Simulation summary

D022 VPt3 (space group I4/mmm), -3% uniaxial strain along [001], other dimensions held / PBEsol+DMFT / largest lasting moment of a d shell in the paramagnet: 0.596 μB / largest instantaneous moment of a d shell: 1.946 μB / mass enhancement of the quasiparticles: 1.336
MnPd2Sn (space group Fm-3m) / PBEsol+DMFT / largest lasting moment of a d shell in the paramagnet: 3.949 μB / largest instantaneous moment of a d shell: 4.029 μB
tetragonal MnRh₂In (space group P4/mmm), -1% isotropic strain within the (001) plane / PBEsol+DMFT / largest lasting moment of a d shell in the paramagnet: 3.989 μB / largest instantaneous moment of a d shell: 4.092 μB
hexagonal Nb₄AgAlC₂ (space group P6̄m2) / PBEsol+DMFT / largest lasting moment of a d shell in the paramagnet: 0.084 μB / largest instantaneous moment of a d shell: 1.697 μB / mass enhancement of the quasiparticles: 1.079
V2GaC (space group P63/mmc), +1% biaxial strain in the (0001) plane / PBEsol+DMFT / largest lasting moment of a d shell in the paramagnet: 0.159 μB / largest instantaneous moment of a d shell: 1.798 μB / mass enhancement of the quasiparticles: 1.212
monoclinic Mn₂Au₄Cu₃ (space group C2/m) / PBEsol+DMFT / largest lasting moment of a d shell in the paramagnet: 3.822 μB / largest instantaneous moment of a d shell: 3.913 μB
rhombohedral manganese(III) sulfide (space group R3̄c), at 6 gigapascals / PBEsol+DMFT / largest lasting moment of a d shell in the paramagnet: 1.562 μB / largest instantaneous moment of a d shell: 2.357 μB / mass enhancement of the quasiparticles: 3.264
tetragonal Mn₂NiIn₃ (space group P4/mmm), +3% (110) biaxial strain, out-of-plane dimension fixed / PBEsol+DMFT / largest lasting moment of a d shell in the paramagnet: 3.415 μB / largest instantaneous moment of a d shell: 3.576 μB